Calculated properties

Cu on Ti's site in rutile TiO2 (P42/mnm) (charge -1, spin 1, about D2h symmetry, nucleus: Ti with 6 O at 1.92 to 2.04 Å, 3.52 Å from the atom with the most spin, mean of 4 alike) was studied in PBEsol on HSE06 geometries (remark: hardly checked against measurements for such a metal), where its A$_{iso}$(⁴⁷Ti) equals -0.63 MHz and its dipolar hyperfine constant T for ⁴⁷Ti (A∥ = a$_{iso}$ + 2T) equals -0.24 MHz.